Relaxed structures from a DFT study of these cases, among others:
- the reaction H(surface) + HF(g) → F(surface) + H2(g) on Si0.5Ge0.5(100)-(2×1), with one H on each dimer atom, after replacing 0.8 H per nm² by F
- the reaction H(surface) + 1/2 F2(g) → F(surface) + 1/2 H2(g) on Si0.5Ge0.5(100)-(2×1), with one H on each dimer atom, after replacing 0.8 H per nm² by F
- the removal of one surface atom as SiF(g) on Si0.5Ge0.5(100)-(2×1), with one H on each dimer atom, after replacing 0.8 H per nm² by F
- the removal of one surface atom as SiH(g) on Si0.5Ge0.5(100)-(2×1), with one H on each dimer atom
- the removal of one surface atom as GeH(g) on Si0.5Ge0.5(100)-(2×1), with one H on each dimer atom
- the reaction H(surface) + HF(g) → F(surface) + H2(g) on Si0.5Ge0.5(100)-(2×1), with one H on each dimer atom, after replacing 1.6 H per nm² by F
- the reaction H(surface) + 1/2 F2(g) → F(surface) + 1/2 H2(g) on Si0.5Ge0.5(100)-(2×1), with one H on each dimer atom, after replacing 1.6 H per nm² by F
- the removal of one surface atom as SiF(g) on Si0.5Ge0.5(100)-(2×1), with one H on each dimer atom, after replacing 1.6 H per nm² by F

They can include metastable forms and reference structures, such as a clean host or a free molecule. Learned potentials proposed many of the starting structures, and made any amorphous part.

The surface at one coverage (FGe28H23Si28), relaxed in r2SCAN+rVV10 with the first 32 atoms held:
80
Lattice="11.0667 0 0 0 11.0667 0 0 0 30" pbc="T T F"
H 3.598 0.842 2.015
H 9.121 0.841 2.006
H 4.704 1.916 2.021
H 10.257 1.954 2.036
H 0.807 3.582 2.037
H 6.372 3.599 2.017
H 1.93 4.685 2.029
H 7.483 4.721 2.046
H 9.133 6.326 2.044
H 3.584 6.371 2
H 4.724 7.489 2.036
H 10.237 7.505 2.044
H 0.831 9.102 2.049
H 6.342 9.119 2.042
H 1.928 10.234 2.017
H 7.467 10.225 2.018
Ge 2.767 0 2.959
Ge 8.3 0 2.959
Si 0 2.767 2.959
Ge 5.533 2.767 2.959
Ge 2.767 5.533 2.959
Si 8.3 5.533 2.959
Si 0 8.3 2.959
Si 5.533 8.3 2.959
Si 1.383 1.383 4.343
Ge 6.917 1.383 4.343
Si 4.15 4.15 4.343
Ge 9.683 4.15 4.343
Si 1.383 6.917 4.343
Si 6.917 6.917 4.343
Ge 4.15 9.683 4.343
Ge 9.683 9.683 4.343
Si 2.724 2.806 5.674
Si 0.05 5.515 5.703
Ge 5.534 5.533 5.72
Ge 2.756 8.276 5.741
Si 8.258 8.304 5.687
Si 5.548 11.047 5.714
Ge 11.065 0.046 5.76
Ge 8.333 2.74 5.786
Ge 4.116 1.383 6.985
Ge 9.666 6.904 6.987
Si 1.368 4.129 7.132
Si 6.935 4.163 7.058
Si 1.398 9.702 7.052
Si 9.715 1.398 7.229
Ge 4.165 6.918 7.223
Ge 6.905 9.666 7.167
Ge 5.537 2.774 8.361
Si 8.282 5.543 8.355
Ge 11.061 8.327 8.363
Si 2.77 11.05 8.356
Si 0.036 2.768 8.575
Ge 2.731 5.488 8.612
Si 5.543 8.304 8.642
Ge 8.337 11.059 8.632
Si 1.461 1.296 9.815
Ge 9.633 4.238 9.849
Si 6.993 6.834 9.843
Si 4.087 9.77 9.837
Ge 6.828 1.438 9.93
Ge 4.228 4.072 9.943
Ge 1.292 6.982 9.925
Si 9.77 9.604 9.91
Si 0.519 10.582 11.044
Si 4.995 0.454 11.111
Ge 3.261 2.176 11.146
Si 6.067 5.073 11.111
Si 10.529 6.048 11.133
Ge 8.8 7.775 11.124
Ge 2.276 8.867 11.12
Ge 7.779 3.321 11.159
H 5.35 0.042 12.5
H 5.722 5.485 12.504
H 10.871 5.651 12.53
F 0.146 11.025 12.549
H 2.832 2.523 12.579
H 8.188 2.979 12.6
H 8.374 8.151 12.55
H 2.66 8.54 12.571

The surface at one coverage (FGe28H23Si28), relaxed in r2SCAN+rVV10 with the first 32 atoms held:
80
Lattice="11.0667 0 0 0 11.0667 0 0 0 30" pbc="T T F"
H 3.598 0.842 2.015
H 9.121 0.841 2.006
H 4.704 1.916 2.021
H 10.257 1.954 2.036
H 0.807 3.582 2.037
H 6.372 3.599 2.017
H 1.93 4.685 2.029
H 7.483 4.721 2.046
H 9.133 6.326 2.044
H 3.584 6.371 2
H 4.724 7.489 2.036
H 10.237 7.505 2.044
H 0.831 9.102 2.049
H 6.342 9.119 2.042
H 1.928 10.234 2.017
H 7.467 10.225 2.018
Ge 2.767 0 2.959
Ge 8.3 0 2.959
Si 0 2.767 2.959
Ge 5.533 2.767 2.959
Ge 2.767 5.533 2.959
Si 8.3 5.533 2.959
Si 0 8.3 2.959
Si 5.533 8.3 2.959
Si 1.383 1.383 4.343
Ge 6.917 1.383 4.343
Si 4.15 4.15 4.343
Ge 9.683 4.15 4.343
Si 1.383 6.917 4.343
Si 6.917 6.917 4.343
Ge 4.15 9.683 4.343
Ge 9.683 9.683 4.343
Si 2.725 2.807 5.676
Si 0.05 5.512 5.704
Ge 5.536 5.533 5.722
Ge 2.753 8.278 5.743
Si 8.257 8.304 5.69
Si 5.549 11.047 5.716
Ge 11.065 0.043 5.762
Ge 8.334 2.741 5.787
Ge 4.117 1.384 6.988
Ge 9.663 6.899 6.987
Si 1.367 4.128 7.137
Si 6.937 4.164 7.063
Si 1.394 9.698 7.062
Si 9.716 1.397 7.229
Ge 4.165 6.92 7.22
Ge 6.905 9.668 7.173
Ge 5.535 2.777 8.367
Si 8.28 5.548 8.365
Ge 11.046 8.322 8.371
Si 2.767 11.057 8.36
Si 0.037 2.762 8.581
Ge 2.734 5.492 8.614
Si 5.533 8.308 8.644
Ge 8.339 11.064 8.639
Si 1.458 1.288 9.828
Si 4.08 9.78 9.844
Ge 6.827 1.443 9.938
Ge 9.632 4.23 9.857
Si 6.984 6.844 9.851
Ge 1.299 6.987 9.934
Si 9.777 9.614 9.919
Ge 4.227 4.077 9.95
Si 4.993 0.462 11.118
Si 6.062 5.08 11.121
Si 10.517 6.061 11.115
Ge 8.788 7.794 11.126
Ge 2.265 8.883 11.133
Si 0.507 10.594 11.08
Ge 3.257 2.181 11.152
Ge 7.772 3.328 11.17
H 5.345 0.048 12.507
H 5.717 5.49 12.513
H 0.164 11.006 12.473
H 2.83 2.524 12.587
H 8.181 2.985 12.61
F 10.877 5.635 12.627
H 8.381 8.146 12.564
H 2.663 8.539 12.575

The surface at one coverage (F2Ge28H22Si28), relaxed in r2SCAN+rVV10 with the first 32 atoms held:
80
Lattice="11.0667 0 0 0 11.0667 0 0 0 30" pbc="T T F"
H 3.598 0.842 2.015
H 9.121 0.841 2.006
H 4.704 1.916 2.021
H 10.257 1.954 2.036
H 0.807 3.582 2.037
H 6.372 3.599 2.017
H 1.93 4.685 2.029
H 7.483 4.721 2.046
H 9.133 6.326 2.044
H 3.584 6.371 2
H 4.724 7.489 2.036
H 10.237 7.505 2.044
H 0.831 9.102 2.049
H 6.342 9.119 2.042
H 1.928 10.234 2.017
H 7.467 10.225 2.018
Ge 2.767 0 2.959
Ge 8.3 0 2.959
Si 0 2.767 2.959
Ge 5.533 2.767 2.959
Ge 2.767 5.533 2.959
Si 8.3 5.533 2.959
Si 0 8.3 2.959
Si 5.533 8.3 2.959
Si 1.383 1.383 4.343
Ge 6.917 1.383 4.343
Si 4.15 4.15 4.343
Ge 9.683 4.15 4.343
Si 1.383 6.917 4.343
Si 6.917 6.917 4.343
Ge 4.15 9.683 4.343
Ge 9.683 9.683 4.343
Si 2.723 2.809 5.675
Si 0.05 5.514 5.702
Ge 5.537 5.53 5.72
Ge 2.754 8.278 5.741
Si 8.256 8.306 5.688
Si 5.549 11.048 5.714
Ge 0 0.043 5.76
Ge 8.333 2.741 5.786
Ge 4.116 1.385 6.982
Ge 9.662 6.901 6.983
Si 1.366 4.131 7.136
Si 6.935 4.16 7.063
Si 1.397 9.699 7.059
Si 9.716 1.398 7.223
Ge 4.166 6.919 7.214
Ge 6.905 9.67 7.171
Ge 5.529 2.775 8.366
Si 8.278 5.55 8.358
Ge 11.045 8.325 8.364
Si 2.765 11.065 8.356
Ge 8.343 -0.001 8.632
Si 0.032 2.764 8.574
Ge 2.732 5.498 8.608
Si 5.535 8.305 8.636
Si 1.453 1.295 9.821
Ge 9.63 4.235 9.847
Si 6.985 6.846 9.844
Si 4.077 9.77 9.83
Ge 6.837 1.444 9.934
Ge 4.222 4.084 9.945
Ge 1.298 6.993 9.925
Si 9.776 9.616 9.911
Si 4.981 0.471 11.081
Ge 3.244 2.194 11.143
Si 6.06 5.085 11.115
Si 10.514 6.067 11.102
Ge 8.785 7.799 11.12
Ge 2.261 8.888 11.129
Si 0.505 10.6 11.073
Ge 7.773 3.335 11.164
H 5.714 5.495 12.506
H 0.161 11.01 12.466
F 5.361 0.024 12.581
H 2.833 2.521 12.586
H 8.185 2.987 12.601
F 10.877 5.64 12.61
H 8.377 8.152 12.556
H 2.665 8.54 12.567

The surface at one coverage (F4Ge28H20Si28), relaxed in r2SCAN+rVV10 with the first 32 atoms held:
80
Lattice="11.0667 0 0 0 11.0667 0 0 0 30" pbc="T T F"
H 3.598 0.842 2.015
H 9.121 0.841 2.006
H 4.704 1.916 2.021
H 10.257 1.954 2.036
H 0.807 3.582 2.037
H 6.372 3.599 2.017
H 1.93 4.685 2.029
H 7.483 4.721 2.046
H 9.133 6.326 2.044
H 3.584 6.371 2
H 4.724 7.489 2.036
H 10.237 7.505 2.044
H 0.831 9.102 2.049
H 6.342 9.119 2.042
H 1.928 10.234 2.017
H 7.467 10.225 2.018
Ge 2.767 0 2.959
Ge 8.3 0 2.959
Si 0 2.767 2.959
Ge 5.533 2.767 2.959
Ge 2.767 5.533 2.959
Si 8.3 5.533 2.959
Si 0 8.3 2.959
Si 5.533 8.3 2.959
Si 1.383 1.383 4.343
Ge 6.917 1.383 4.343
Si 4.15 4.15 4.343
Ge 9.683 4.15 4.343
Si 1.383 6.917 4.343
Si 6.917 6.917 4.343
Ge 4.15 9.683 4.343
Ge 9.683 9.683 4.343
Si 2.723 2.809 5.675
Si 0.047 5.516 5.703
Ge 5.538 5.529 5.721
Ge 2.756 8.276 5.742
Si 8.257 8.305 5.688
Si 5.546 11.051 5.715
Ge 0.001 0.042 5.761
Ge 8.334 2.738 5.787
Ge 4.116 1.389 6.99
Ge 9.662 6.904 6.99
Si 1.365 4.131 7.132
Si 6.937 4.159 7.065
Si 1.399 9.698 7.06
Si 9.718 1.395 7.226
Ge 4.166 6.915 7.217
Ge 6.904 9.671 7.165
Ge 5.536 2.776 8.378
Si 8.281 5.542 8.365
Ge 11.055 8.323 8.374
Si 2.769 11.057 8.364
Si 0.036 2.765 8.572
Ge 2.73 5.49 8.61
Si 5.538 8.305 8.632
Ge 8.339 11.06 8.631
Si 1.455 1.3 9.822
Si 6.988 6.851 9.844
Si 4.084 9.761 9.837
Ge 6.841 1.435 9.943
Ge 9.637 4.227 9.856
Ge 1.303 6.984 9.935
Si 9.765 9.608 9.918
Ge 4.212 4.079 9.957
Si 4.988 0.461 11.094
Si 6.07 5.072 11.098
Si 10.521 6.057 11.116
Ge 8.789 7.787 11.134
Ge 2.272 8.875 11.135
Si 0.512 10.587 11.055
Ge 3.249 2.181 11.157
Ge 7.784 3.32 11.171
F 5.368 0.011 12.591
H 2.831 2.514 12.594
H 8.185 2.988 12.614
F 5.699 5.525 12.596
F 10.883 5.627 12.622
H 8.375 8.146 12.565
H 2.663 8.541 12.579
F 0.137 11.037 12.554

The surface at one coverage (F6Ge28H18Si28), relaxed in r2SCAN+rVV10 with the first 32 atoms held:
80
Lattice="11.0667 0 0 0 11.0667 0 0 0 30" pbc="T T F"
H 3.598 0.842 2.015
H 9.121 0.841 2.006
H 4.704 1.916 2.021
H 10.257 1.954 2.036
H 0.807 3.582 2.037
H 6.372 3.599 2.017
H 1.93 4.685 2.029
H 7.483 4.721 2.046
H 9.133 6.326 2.044
H 3.584 6.371 2
H 4.724 7.489 2.036
H 10.237 7.505 2.044
H 0.831 9.102 2.049
H 6.342 9.119 2.042
H 1.928 10.234 2.017
H 7.467 10.225 2.018
Ge 2.767 0 2.959
Ge 8.3 0 2.959
Si 0 2.767 2.959
Ge 5.533 2.767 2.959
Ge 2.767 5.533 2.959
Si 8.3 5.533 2.959
Si 0 8.3 2.959
Si 5.533 8.3 2.959
Si 1.383 1.383 4.343
Ge 6.917 1.383 4.343
Si 4.15 4.15 4.343
Ge 9.683 4.15 4.343
Si 1.383 6.917 4.343
Si 6.917 6.917 4.343
Ge 4.15 9.683 4.343
Ge 9.683 9.683 4.343
Si 2.722 2.808 5.691
Si 0.044 5.537 5.705
Ge 5.567 5.503 5.71
Ge 2.774 8.256 5.739
Si 8.263 8.305 5.706
Si 5.534 11.047 5.716
Ge 11.051 0.05 5.75
Ge 8.333 2.74 5.786
Ge 4.097 1.358 7.018
Ge 9.684 6.92 7.036
Si 1.383 9.685 7.009
Si 1.366 4.175 7.125
Si 6.955 4.151 7.092
Si 9.698 1.4 7.226
Ge 4.208 6.882 7.188
Ge 6.876 9.67 7.165
Ge 5.527 2.753 8.378
Si 8.294 5.566 8.402
Si 2.709 10.989 8.375
Si 0.028 2.808 8.528
Ge 0.011 8.387 8.45
Ge 2.749 5.535 8.617
Si 5.541 8.261 8.643
Ge 8.297 11.058 8.62
Si 1.41 1.326 9.757
Si 3.875 9.522 9.812
Ge 4.232 4.086 9.94
Ge 9.699 4.271 9.884
Si 7.056 6.89 9.907
Ge 6.766 1.378 9.96
Ge 1.768 7.391 9.967
Si 9.65 9.597 9.957
Ge 10.594 6.509 10.758
Si 4.821 0.304 11.094
Ge 3.211 2.164 11.099
Si 6.076 5.096 11.111
Si 0.024 11.047 11.1
Ge 7.771 3.327 11.187
Ge 8.672 7.945 11.472
F 10.239 0.96 12.04
F 0.975 10.214 12.083
H 5.717 5.465 12.51
H 8.158 2.994 12.633
F 5.223 11.005 12.603
F 1.241 3.932 12.939
Si 2.368 2.843 13.182
F 1.713 1.677 14.014
F 3.468 3.522 14.086

The surface at one coverage (F8Ge28H16Si28), relaxed in r2SCAN+rVV10 with the first 32 atoms held:
80
Lattice="11.0667 0 0 0 11.0667 0 0 0 30" pbc="T T F"
H 3.598 0.842 2.015
H 9.121 0.841 2.006
H 4.704 1.916 2.021
H 10.257 1.954 2.036
H 0.807 3.582 2.037
H 6.372 3.599 2.017
H 1.93 4.685 2.029
H 7.483 4.721 2.046
H 9.133 6.326 2.044
H 3.584 6.371 2
H 4.724 7.489 2.036
H 10.237 7.505 2.044
H 0.831 9.102 2.049
H 6.342 9.119 2.042
H 1.928 10.234 2.017
H 7.467 10.225 2.018
Ge 2.767 0 2.959
Ge 8.3 0 2.959
Si 0 2.767 2.959
Ge 5.533 2.767 2.959
Ge 2.767 5.533 2.959
Si 8.3 5.533 2.959
Si 0 8.3 2.959
Si 5.533 8.3 2.959
Si 1.383 1.383 4.343
Ge 6.917 1.383 4.343
Si 4.15 4.15 4.343
Ge 9.683 4.15 4.343
Si 1.383 6.917 4.343
Si 6.917 6.917 4.343
Ge 4.15 9.683 4.343
Ge 9.683 9.683 4.343
Si 2.731 2.788 5.682
Si 0.041 5.532 5.697
Ge 5.522 5.541 5.722
Ge 2.762 8.279 5.745
Si 8.267 8.305 5.688
Si 5.546 11.046 5.709
Ge 0.014 0.033 5.762
Ge 8.317 2.741 5.797
Ge 4.083 1.316 7.024
Ge 9.679 6.926 7.011
Si 1.382 4.15 7.088
Si 6.914 4.18 7.078
Si 1.375 9.658 7.083
Ge 6.913 9.687 7.145
Si 9.729 1.398 7.203
Ge 4.168 6.926 7.224
Ge 5.506 2.728 8.393
Si 8.281 5.565 8.364
Si 2.767 10.943 8.446
Si 0.047 2.805 8.506
Ge 11.051 8.326 8.479
Ge 2.61 5.595 8.585
Si 5.606 8.29 8.621
Ge 8.374 11.056 8.599
Si 1.44 1.34 9.762
Ge 9.709 4.28 9.834
Ge 6.984 1.517 9.921
Ge 4.23 4.308 9.888
Si 7.134 6.961 9.873
Si 4.277 9.782 9.897
Si 9.671 9.575 9.963
Ge 1.621 7.294 10.105
Ge 10.512 6.428 10.68
Ge 3.43 2.234 10.752
Si 6.151 5.184 11.046
Si 5.182 0.539 11.062
Si 0.017 11.065 11.102
Ge 7.85 3.424 11.162
F 3.639 9.036 11.181
Ge 8.68 7.948 11.538
F 10.155 1.055 11.879
F 0.886 10.344 12.224
F 5.691 5.55 12.538
F 5.374 0.224 12.617
Si 8.406 2.941 13.406
F 9.922 3.268 13.696
F 8.122 1.446 13.804
F 7.553 3.847 14.373

The surface at one coverage (F8Ge28H16Si28), relaxed in r2SCAN+rVV10 with the first 32 atoms held:
80
Lattice="11.0667 0 0 0 11.0667 0 0 0 30" pbc="T T F"
H 3.598 0.842 2.015
H 9.121 0.841 2.006
H 4.704 1.916 2.021
H 10.257 1.954 2.036
H 0.807 3.582 2.037
H 6.372 3.599 2.017
H 1.93 4.685 2.029
H 7.483 4.721 2.046
H 9.133 6.326 2.044
H 3.584 6.371 2
H 4.724 7.489 2.036
H 10.237 7.505 2.044
H 0.831 9.102 2.049
H 6.342 9.119 2.042
H 1.928 10.234 2.017
H 7.467 10.225 2.018
Ge 2.767 0 2.959
Ge 8.3 0 2.959
Si 0 2.767 2.959
Ge 5.533 2.767 2.959
Ge 2.767 5.533 2.959
Si 8.3 5.533 2.959
Si 0 8.3 2.959
Si 5.533 8.3 2.959
Si 1.383 1.383 4.343
Ge 6.917 1.383 4.343
Si 4.15 4.15 4.343
Ge 9.683 4.15 4.343
Si 1.383 6.917 4.343
Si 6.917 6.917 4.343
Ge 4.15 9.683 4.343
Ge 9.683 9.683 4.343
Si 2.734 2.807 5.682
Si 0.057 5.508 5.702
Ge 5.543 5.531 5.726
Ge 2.737 8.289 5.743
Si 8.252 8.305 5.683
Si 5.549 11.044 5.715
Ge 0.004 0.03 5.757
Ge 8.331 2.753 5.787
Ge 4.128 1.377 6.998
Ge 9.676 6.918 6.971
Si 1.373 4.132 7.137
Si 6.941 4.176 7.095
Si 1.39 9.703 7.092
Si 9.725 1.405 7.192
Ge 4.14 6.902 7.203
Ge 6.899 9.655 7.167
Si 2.754 0.016 8.38
Ge 5.495 2.833 8.41
Si 8.325 5.586 8.397
Ge 11.015 8.323 8.399
Ge 8.326 0.035 8.582
Si 0.072 2.713 8.551
Ge 2.745 5.482 8.63
Si 5.492 8.318 8.64
Si 6.638 6.541 9.699
Ge 9.684 4.173 9.833
Si 4.064 9.802 9.85
Si 1.554 1.375 9.875
Ge 1.308 7 9.921
Si 9.761 9.702 9.874
Ge 6.759 1.34 9.962
Ge 4.111 4 10.039
Ge 7.539 3.472 10.753
F 8.807 8.76 10.783
Si 0.516 10.664 11.045
Ge 2.242 8.914 11.123
Si 4.818 0.552 11.159
Si 10.945 5.634 11.232
Ge 5.892 5.201 11.5
Ge 3.084 2.302 11.617
F 0.751 4.728 12.206
F 9.963 6.476 12.154
F 0.12 0.002 12.549
F 5.341 11.043 12.572
F 4.241 7.603 13.344
Si 2.835 8.322 13.318
F 1.782 7.305 13.905
F 2.908 9.558 14.287
